## VMo6 (R-3m), neutral V vacancy, 28-atom cell, Mo-rich
r2SCAN results
remark: doubtful
ΔE_f: 3.4 eV

## WSSe (Pm), neutral S vacancy (site 2 of 4), 24-atom cell, from the pure elements
rev-vdW-DF2 results
ΔE_f: 3.5 eV